Simulation summary

We ran r2SCAN+rVV10//rev-vdW-DF2 on HI adsorbed on silicon-terminated NbSi2(10-12) after deposition of 9.8 at./nm² of silicon (in-plane cell area 1.53 nm²) (remark: the same calculation in rev-vdW-DF2 missed its lab check on clean surfaces; an adsorbed state may be short-lived; it binds differently on the clean surface) and found that its change in adsorption energy relative to the clean surface (positive = weaker binding) is 0.05 eV.
When Sn-O bond breaking by H2O in the water-solvated Sn(OH)3-OSn(OH)3 cluster model of SnO2 (hydrolytic cleavage in neat water with 4 additional explicit waters) is calculated with r2SCAN-D4/SMD//B3LYP-D4 (remark: this method missed its lab check; the metal has fewer neighbors than in many solids, so may react far more easily than its film; the metal may hold too few waters; ωB97M-V's barriers on metals are below measured ones; forms with a further bridge, which can be much lower, were left out), the log₁₀(k_TST/s⁻¹) per bond (pure H₂O, 25 °C) is 6.0.
We ran ωB97X-D3(BJ) on the reactant complex of the gas-phase ligand exchange Co(tmeda)Cl2 + SiH3N(CH3)2 → Co(N(CH3)2)(tmeda)Cl + SiH3Cl (quartet; tmeda: tetramethylethylenediamine) and found that its r_Si–Cl (bond formed during the reaction) is 3.03 angstrom and its Mayer bond index of the Si-Cl bond that the reaction creates is 0.14.
When in-plane migration of the B interstitial along the Σ5 (310)[001] symmetric tilt boundary of CsCl-structure NiAl is calculated with DFT (PBEsol) (remark: not checked against measurements), the migration activation energy E_a,m parallel to [001] is 0.95 eV, the migration activation energy E_a,m parallel to [1-30] is 2.92 eV, the excess migration barrier over bulk for the easiest direction is 0.79 eV and the migration barrier in the easiest direction minus the bulk's, plus the segregation energy is -2.74 eV.
We ran DFT (r2SCAN) on hexagonal SiC (4H, P6₃mc) with 3.0×10²¹ Pb atoms/cm³ occupying 6.25% of the C positions (periodically repeated neutral dopants, h site coordinated by 4 Si, r2SCAN lattice constants of the pristine host, site symmetry 3m, no SOC) (remark: not checked against measurements; the structure may be peculiar to so small a cell; another form is close in energy, and other methods may prefer it; the doped cell is a semimetal) and found that its theoretical centroid of the second-lowest in-gap impurity band, measured from the valence band maximum is 2.08 eV, its theoretical E − E_V at the bottom of the second-lowest in-gap impurity band is 1.49 eV, its theoretical second-lowest in-gap impurity-band top, E − E_VBM is 2.98 eV, its filling of the second-lowest impurity band in the gap is 81 %, its share on Pb of the second-lowest impurity band in the gap is 31 % and its Pb-neighbor fraction of the second-lowest IB in the gap is 25 %.
We ran rev-vdW-DF2 on the band of the symmetric W-F stretch of F bonded to Mo and W (one mode per cell) at the reacting site before the step WF4* → WF3* + F* (earlier: WF6 dissociates at its bond to F, then the fragment gives F to the face) on pristine Mo(110) slab (in-plane cell area of 1.1 nm²) (remark: such values missed their lab check in r2SCAN+rVV10) and found that its harmonic vibrational frequency is 503 cm⁻¹.
When an In atom (bonded to 5 O at 2.03 to 2.57 Å) in amorphous InGaZnO_x (In/Ga/Zn molar ratio 2/1/3) (undefected host, quenched structure no. 6) is calculated with HSE06 on r2SCAN geometries (remark: such values missed their lab check, which had only other elements; a learned potential made the glass), the ¹¹⁵In NMR quadrupolar coupling parameter C_Q is -294 MHz.
When polar orthorhombic (Pca21) Hf0.5Zr0.5O2 with Y on 3.12% of the cation sites and F on 1.56% of the anion sites (stress-free, one quasi-random Zr16Hf15YO63F cell) is calculated with DFT (LDA), the ε_r^S (static, mean) is 22.6, the static dielectric constant along the long a axis at fixed strain is 19.9, the static dielectric constant along b at fixed strain is 24.7 and the clamped static relative permittivity along the polar axis c is 23.2.